## SrBiO2I (Cmcm), -0.5% uniaxial strain along [100]
r2SCAN results
effective mass of electrons: 0.56 m0

## AsSbSTe2, nanosheet, biaxial in-plane strain ε = +1.5%
PBEsol results
effective mass of electrons: 0.09 m0

## TiPbBa2O6 (Fm-3m)
PBE results
effective mass of electrons: 0.37 m0

## Ta2LiKO6 (R3), at 3 GPa
PBEsol results
remark: doubtful
effective mass of electrons: 1.49 m0

## Ta2ScLaO8 (P2)
r2SCAN results
remark: doubtful
effective mass of electrons: 2.55 m0

## VHfO4 (P-4m2)
LDA+U results
remark: doubtful
effective mass of electrons: 0.75 m0

## In2AlPAs2 (Imm2)
RPBE results
effective mass of electrons: 0.05 m0

## ZnCdTe2 (P-4m2)
PBEsol results
effective mass of electrons: 0.07 m0

## Zn2SO4 (P2/c), (001) plane strained biaxially by +1.5%, remaining dimensions unchanged
PBE+D3(BJ) results
effective mass of electrons: 0.39 m0

## HfSiN2O (Cc)
PBEsol results
effective mass of electrons: 0.57 m0

## SrBaF4 (P4/mmm)
PBEsol results
effective mass of electrons: 0.54 m0

## CaSrO2 (P-6m2)
WC results
effective mass of electrons: 0.76 m0

## ZnMgSiGeO6 (R3)
PBE results
effective mass of electrons: 0.32 m0

## InAl2P2As (Imm2)
PBE results
effective mass of electrons: 0.35 m0

## Mo2Se3Te (P3m1), ε_biax = +1.6% in the (0001) plane
r²SCAN+rVV10 results
effective mass of electrons: 0.68 m0

## Mo2STe3 (P3m1)
GLLB-SC results
effective mass of electrons: 0.77 m0